First-principles data

Within PBEsol, Bi4PO4Cl (C2/m, #12) is found to have a shortest nearest-neighbor distance of 2.200 Å.
Within r2SCAN, rock-salt NaCl(001) surface (Fm-3m, #225) (film 14.0 angstroms in thickness) (remark: doubtful) is found to have a shortest nearest-neighbor distance of 2.743 Å.
AlTaO4 (C2/m, #12) was studied in PBE, where its shortest nearest-neighbor distance equals 1.822 Å.
Within PBE, GeSiN2O (P21) is found to have a shortest nearest-neighbor distance of 1.640 Å.
thortveitite-type Y2Si2O7 was studied in PBEsol, where its shortest nearest-neighbor distance equals 1.631 Å.
Pd2Ni3 (C2/m, #12) was studied in PBEsol, where its shortest nearest-neighbor distance equals 2.488 Å.
YSc4N5 (C2/m, #12) was studied in PBEsol, where its shortest nearest-neighbor distance equals 2.188 Å.
PtPdSi2 (P21/m) was studied in PBEsol, where its shortest nearest-neighbor distance equals 2.421 Å.
Within PBEsol, HfZrIn2 (P21/m, #11) is found to have a shortest nearest-neighbor distance of 2.801 Å.
Within LDA, RbKRe4As4 (C2/m, #12) is found to have a shortest nearest-neighbor distance of 2.470 Å.
Within PBE, WMo2AlN4 (Cm, #8) is found to have a shortest nearest-neighbor distance of 1.858 Å.
Within PBE, CoNi4Si10 (C2/m, #12) is found to have a shortest nearest-neighbor distance of 2.315 Å.